Calculated properties

Nb8Ta, (100) slab, ca. 10 Å thick, outermost niobium exchanged for chromium / HSE (remark: doubtful) / density of states within about 0.2 eV of the Fermi level: 0.711 states/eV per atom
MoZrTe4 (Cm) / HSE / density of states within about 0.2 eV of the Fermi level: 0.280 states/eV per atom
niggliite (SnPt), germanium substituting for tin, x_Ge = 12.5% / HSE / density of states within about 0.4 eV of the Fermi level: 0.319 states/eV per atom
Zn3S2Se (Cmc2_1), indium substituting for zinc (site 3 of 3), x_In = 8.33% / CAM-B3LYP (remark: doubtful) / net spin moment of the cell: 0.000 μB / largest spin moment on one atom: 0.000 μB
MnMg2O3 (C2/m), indium substituting for magnesium, 1 out of 8 / GAM (remark: doubtful: it includes the strain energy of another functional's geometry) / substitution energy: 4.43 eV
InSiTe3, atomically thin sheet / LDA / electron affinity: 4.70 eV
γ-magnesium orthogermanate, lead substituting for magnesium, 1 out of 16 / HSE / lattice constant a: 8.339 Å / mean distance from the doped site to its 6 nearest neighbours: 2.370 Å / change in volume per atom: 3.360 %
ScLuCF2 (C2/m) / GGA-PBEsol / transverse speed of sound in a polycrystal: 3.003 km/s / elastic Debye temperature: 421.4 K
NiNa2O2 (Immm), aluminum substituting for nickel, -0.5% biaxial strain in the (100) plane (indexed on the ordered cell), 14.3% Al doping / GGA-PBEsol / net spin moment of the cell: 1 μB / largest spin moment on one atom: 0.316 μB
CoMgK2H6 (P-3m1) / OFR2 (remark: doubtful: it includes the strain energy of another functional's geometry) / formation energy: -0.26 eV per atom
monoclinic tungsten(VI) oxide (P2_1/c), tin substituting for tungsten (site 1 of 2), 1 out of 8 / GGA-PBEsol (remark: doubtful: the cell isn't fully relaxed) / substitution energy: 6.43 eV
Rh3Cu7 (C2/m), (110) surface, 3.5 Å film / HSE / work function: 4.61 eV
CuPdIrTi (F-43m), (110) face, 6.4 Å thick / HSE / density of states within about 0.2 eV of the Fermi level: 0.342 states/eV per atom
tribarium silicate (I4/mcm), bismuth substituting for barium (10-fold site), 1 out of 12 / r²SCAN (remark: doubtful: differences from other cells or methods may come from unequal k-meshes, smearings or other settings) / largest spin moment on one atom: 0.141 μB
Pd4Si, (101) slab, ca. 9 Å thick, outermost palladium exchanged for silver / HSEsol / work function: 4.44 eV
indium(III) antimonide (P3m1), iridium substituting for indium, 1 out of 18 / MS0 (remark: doubtful: it includes the strain energy of another functional's geometry) / substitution energy: 1.56 eV
In2Ba4O (I4_1/amd), bismuth substituting for indium, 1 out of 8 / PET-OMAD-S (machine-learned potential) / substitution energy: -1.09 eV
MgB2C2 (Pnnm), (001) surface, 5.5 Å film / HSE / electron affinity: 3.51 eV
V2TiHfO8, (100) slab, approximately 10 Å thick, indexed in the ordered unit cell, with S on the outermost O sites / HSE / magnetic moment: 0.22 μB per atom
Pb2Ti6O (P-3m1) / r²SCAN / formation energy: -0.77 eV per atom
Zn3Hg2MgTe6 (P3m1), cadmium substituting for mercury (site 2 of 2), 1 out of 8 / SCAN+rVV10 (remark: doubtful: it includes the strain energy of another functional's geometry) / substitution energy: -0.62 eV
Cd3SSeTe (P6_3mc), phosphorus substituting for sulfur, 1 out of 6 / GGA-PBEsol / substitution energy: 1.79 eV
BeCdSnPbAs4 (C2) / PET-OMAD-S (machine-learned potential) / volume: 25.4 Å³ per atom
CuZnGa2In2O8 (Pm) / LDA / calculated band gap: 0.00 eV